Relaxed structures from a DFT study of a free-standing (111) film of 5 cation layers cut from cubic P-43m HfO2; bare

They can include metastable forms, forms that only their symmetry keeps from distorting, and reference structures, such as a clean host or a free molecule. Many lattices were held, and may come from another functional. Learned potentials proposed many of the starting structures, and made any amorphous part.

A film (20 Hf and 40 O atoms), relaxed in r2SCAN+rVV10:
60
Lattice="7.1603 0 0 3.5802 6.201 0 0 0 28" pbc="T T F"
O 2.628 3.845 7.007
O 5.631 0.718 7.277
O 7.02 4.198 7.424
O 1.403 0.994 7.467
Hf 6.793 2.167 7.997
Hf 3.054 2.252 8.121
Hf 8.796 5.151 8.11
O 4.903 3.176 8.172
Hf 5.381 5.227 8.24
O 3.438 0.212 8.795
O 8.638 3.026 9.139
O 3.519 5.5 9.134
O 6.347 1.835 9.952
O 5.793 4.783 10.268
O 3.601 2.205 10.368
O 8.59 5.17 10.479
Hf 3.41 0.192 10.934
Hf 6.87 0.08 10.991
O 1.473 1.07 11.135
Hf 8.99 3.173 11.142
Hf 5.29 3.079 11.233
O 3.534 4.315 11.77
O 5.211 0.97 12.038
O 7.204 3.377 12.126
O 6.461 5.912 12.925
O 2.35 2.654 13.254
O 0.144 0.082 13.357
O 5.113 3.075 13.424
Hf 3.497 4.282 13.924
Hf 6.976 4.193 13.992
Hf 5.535 1.052 14.078
O 8.746 5.164 14.079
Hf 1.839 0.966 14.189
O 7.208 2.209 14.727
O 5.309 5.034 15.028
O 3.766 1.26 15.104
O 2.983 3.801 15.906
O 6.055 0.525 16.198
O 7.419 4.184 16.316
O 1.661 0.963 16.393
Hf 7.188 2.158 16.879
Hf 3.503 2.095 16.965
O 5.285 3.052 17.052
Hf 5.641 5.132 17.067
Hf 9.112 5.063 17.157
O 3.753 0.102 17.708
O 1.813 2.916 18.007
O 3.868 5.361 18.083
O 6.725 1.644 18.84
O 3.896 2.082 19.211
O 6.144 4.651 19.181
O 8.912 5.037 19.328
Hf 3.758 0.12 19.783
Hf 2.097 3.042 20.027
Hf 3.573 6.079 19.977
Hf 5.711 2.906 20.116
O 1.867 0.842 20.375
O 3.78 4.11 20.763
O 5.471 0.818 20.894
O 7.5 3.184 20.993
